Calculations on the reaction O-[C4H12NSi]* + Ru(EtCp)(dmpd) → O-Ru(EtCp)* + [C4H12NSi]dmpd (Ru(EtCp)(dmpd) = (2,4-dimethylpentadienyl)(ethylcyclopentadienyl)ruthenium) at a full inhibitor layer of bis(dimethylamino)dimethylsilane (bound by SiMe2(NMe2)2 + H* → SiC4H12N* + C2H7N; 2.1 per nm²) on amorphous SiO2 with 4.1 OH per nm² (1.45 nm² cell) with r²SCAN+rVV10 (remark: not checked against measurements; from a constrained structure, not a true saddle; one patch of a glass that a learned potential made; the slab has a lower form) yield a transition-state energy referenced to the reactants at infinite separation of 3.17 eV and an activation barrier from the adsorbed state of 3.97 eV.
Calculations on the reaction RuO4 → RuO3* + O* at a full inhibitor layer of butyl(dimethylamino)dimethylsilane (bound by SiMe2(nBu)(NMe2) → SiC8H20N* + ½ H2; 1.9 per nm²), less one molecule per cell, on bare Ru(0001) (1.57 nm² cell) with r²SCAN+rVV10 (remark: not checked against measurements; an unconfirmed saddle) yield a transition-state energy referenced to the reactants at infinite separation of -5.40 eV and an increase in TS energy caused by the inhibitor, relative to the uninhibited surface, each at its best site of -0.13 eV.